Calculated properties

LDA gives a sheet of In3GaSe3S (+0.75% biaxial strain in its plane) an electron affinity χ of 4.95 eV.